First-principles data

rhombohedral Ba2TeSe [R-3m], holes / HSE06 + spin-orbit coupling / Seebeck coefficient at 600 K (doping 1e+18 per cm³) 564 μV/K / Seebeck coefficient at 600 K (doping 1e+19 per cm³) 369 μV/K / Seebeck coefficient at 600 K (doping 1e+20 per cm³) 200 μV/K / Seebeck coefficient at 600 K (doping 1e+21 per cm³) 91 μV/K